## tetragonal Mo9Ge7 (No. 121), treated as non-magnetic
DFT-r2SCAN results
enthalpy of formation: 0.00 eV atom⁻¹